Calculated properties

Compound  Space group  Case  Method  Remark  Result
Sr2(O2)F2  C2/m  -  HSE06  -  calculated bandgap 5.8 eV
AgGaSnSe4 (silver gallium tin selenide)  I-4  -  AFQMC on the volume (with the RPA's size correction)  -  equilibrium volume V0 from auxiliary-field QMC 26.59 Å^3/atom; relative change in cell volume on going from DFT to auxiliary-field QMC -3.2 %; B_AFQMC 30 GPa
GeSi7  P-43m  -  HSE06  -  magnetization M 0.0 μ_B/atom
Gd2Fe2CP2  C2/m  -  r²SCAN  -  heat of formation -0.9 eV/atom
Cu3Ni4ScO12 (copper nickel scandium oxide)  Im-3  -  r²SCAN  -  calculated bandgap 0.0 eV
Cs4Co3F10 (cesium cobalt fluoride)  Cmce  -  HSE06  -  calculated bandgap 5.0 eV
potassium nickel phosphate  Pna21  -  r2SCAN+U  -  heat of formation -2.2 eV/atom
intermetallic TiIrZn  P-3m1  -  r²SCAN  -  D_calc 11.63 g/cm³; E_compound − E_competing phases -33 meV/atom; energy of cohesion 5.13 eV/atom; density of states at the Fermi energy 0.23 per eV per atom
Ba2PI  R-3m  -  r²SCAN  -  atomic volume 41 Å^3/atom
Ag2BeSnTe4  I-4  -  HSEsol  -  magnetization M 0.0 μ_B/atom
MgVO3 (magnesium vanadium oxide)  P-1  -  r²SCAN  -  magnetization M 0.0 μ_B/atom
CdZn4S5 (cadmium zinc sulfide)  P3m1  -  r²SCAN  -  atomic volume 21 Å^3/atom
Rb2PbO2 (rubidium lead oxide)  P-1  -  r2SCAN+rVV10  -  D_calc 5.57 g/cm³; E_compound − E_competing phases -13 meV/atom; energy of cohesion 3.48 eV/atom
Ti4MoC4N  P63/mmc  -  r²SCAN  -  D_calc 5.82 g/cm³; E_compound − E_competing phases 13 meV/atom; energy of cohesion 7.01 eV/atom; density of states at the Fermi energy 0.24 per eV per atom
VMn2NiAs2  Pmc21  -  PBEsol+DMFT at 600 K with a fixed double counting, paramagnetic  -  DMFT gap in the paramagnetic phase 0.0 eV; largest single-axis instantaneous local moment from dynamical mean-field theory 3.66 Bohr magnetons; long-time μ_loc (DMFT) 3.50 Bohr magnetons
Mn12Ge4N3  P4/m  -  r²SCAN  the magnetic order is undecided  largest local moment 3.48 Bohr magnetons; magnetization 0.00 T; abs((N_↑ − N_↓)/(N_↑ + N_↓)) at EF 0.00 %; ferromagnetic stabilization energy relative to the lowest competing magnetic order -177 meV per magnetic atom
Sc2(SeO3)2(SeO4)  P21/c  -  r2SCAN+rVV10  -  D_calc 3.74 g/cm³; E_compound − E_competing phases -19 meV/atom; energy of cohesion 4.89 eV/atom
zinc gallate spinel(110) surface  -  -  r²SCAN  -  surface energy per unit area 1.6 J/m^2
MgAl2GeN4  I-42m  -  HSE06  -  magnetization M 0.0 μ_B/atom
Na2Ni3O5  P-1  -  r2SCAN+U  -  calculated bandgap 0.1 eV
Na3AuO2  P42/mnm  -  r²SCAN  -  heat of formation -1.2 eV/atom
Ag2AlBO4  I-4  -  r²SCAN  -  B0 159 GPa
MnV2O5 (manganese vanadium oxide)  Cmcm  -  r2SCAN+U  -  D_calc 3.73 g/cm³; E_compound − E_competing phases 15 meV/atom
MgZr2O5  C2/c  (310) surface  r²SCAN  -  ionization potential 6.7 eV